Calculated properties

Compound  Space group  Case  Functional  Remark  Result
tetragonal PdAu3  I4/mmm, #139  -0.75% uniaxial strain along [001]  DFT-PBEsol  -  volume 16 Å³ per atom
rhombohedral NaTlF4  R-3m, #166  -  WC  -  calculated band gap 2.8 eV
tetragonal Ag2InGaS4  I-4, #82  +5.4% shear strain between [001] and [100]  DFT-PBE  -  mean distance to the nearest neighbour 2.399 Å; shortest distance from Ga to its first shell of neighbours 2.309 Å; longest distance from Ga to its first shell of neighbours 2.329 Å
orthorhombic Al4P2AsSb  Pmm2, #25  +0.5% uniaxial strain along [100]  DFT-PBE  doubtful  static dielectric constant 12